formula & system & theory & remark & shortest Ti-O bond distance [angstrom] & largest bond length d(Ti–O) [angstrom] & Ti–O bond length to the adsorbate [angstrom] \\
\hline
hydroxylated (001) surface of anatase TiO$_{2}$ with 4.7 terminal OH groups per nm² & surface Ti atom (bonded to 5 O, and to O of the adsorbate; 1.6 Å below the adsorbate-free surface's top heavy atom; one of 2 alike) beside intact adsorbed Si(nPr)(OMe)3, coverage 0.78 per nm² & r2SCAN+rVV10 & the real surface's full reconstruction is left out & 1.78 & 2.02 & 2.04 \\